Computed values

r²SCAN run on IrO₄Rb₃ (space group I4/mmm, No. 139) finished: me* = 2.20 m₀
r2SCAN+U run on CrVO4-type O₄PTi (space group Cmcm, No. 63) finished: me* = 4.70 m₀
r2SCAN+rVV10 run on BaSr₅Te₆ (space group C2/m, No. 12) finished: me* = 0.37 m₀
r2SCAN+U run on O₁₂P₃Ti₂V (space group R3̄c, No. 167) finished: me* = 8.60 m₀